First-principles data

HSE06 gives the (001) surface plane of tetragonal Ag$_{2}$Cu$_{3}$ (I4/mmm, tetragonal) (film 8.7 angstroms in thickness) a calculated bandgap of 0.00 eV.
PBEsol gives triclinic La$_{8}$CuSn$_{2}$ (P$\bar{1}$, triclinic) (remark: without LO-TO splitting) a highest optical phonon frequency at Γ of 138 cm⁻¹.
r2SCAN+rVV10 predicts that a $\mathrm{Co_{P}}$ center in orthorhombic Mg$_{2}$PN$_{3}$ (Cmc2$_{1}$, orthorhombic) (on 1 of 6 sublattice sites) has a substitution energy E$_{sub}$ of 5.35 eV.
r²SCAN predicts that a $\mathrm{Mg_{i}}^{×}$ center in trigonal Mg$_{3}$Y$_{3}$PdCuAl (P3, trigonal) (27-atom supercell) has a mean density of states in a window of roughly ±0.4 eV centred on E$_{F}$ of 0.615 states/eV per atom.
SCAN+rVV10 gives the (100) surface plane of tetragonal ordered CdS$_{0.2}$Se$_{0.8}$ (I$\bar{4}$m2, tetragonal) (film 6.4 angstroms in thickness) an ionization energy of 5.88 eV.
r²SCAN gives a $\mathrm{He_{i}}^{×}$ center in trigonal Pb$_{2}$Bi$_{2}$S$_{3}$Po$_{2}$ (P$\bar{3}$m1, trigonal) (relative to the pure elements, supercell of 36 atoms) (remark: doubtful: it includes the strain energy of another functional's geometry) a formation energy of 0.37 eV.
PBEsol gives a $\mathrm{Va_{Al}}^{×}$ center (site 2 of 2) in monoclinic InGaAlAs$_{3}$ (C2, monoclinic) (relative to the pure elements, supercell of 36 atoms) a formation energy of 3.44 eV.
r2SCAN+rVV10+SOC predicts that a $\mathrm{Va_{B}}^{×}$ center in trigonal La$_{3}$Rh$_{9}$B$_{2}$Ge (P$\bar{3}$m1, trigonal) (relative to the pure elements, supercell of 30 atoms) (remark: doubtful: it includes the strain energy of another functional's geometry) has a formation energy of 1.55 eV.